Simulation summary

At the PBEsol on HSE06 geometries level, zinc incorporated on the aluminum sublattice neighboring oxygen incorporated on the nitrogen sublattice in 2H-aluminium nitride (charge +1, spin 1/2, about Cs symmetry, nucleus: N with 3 Al at 1.91 Å and 1 Zn at 2.13 Å, with the most spin) shows an isotropic hyperfine parameter A_iso of ¹⁴N of 7.27 MHz, a dipolar hyperfine coupling T of ¹⁴N (A∥ = A_iso + 2T) of 14.5 MHz, a quadrupolar coupling constant CQ for nitrogen-14 of 3.19 MHz and a Voronoi atomic spin population ρ of 0.305 electrons.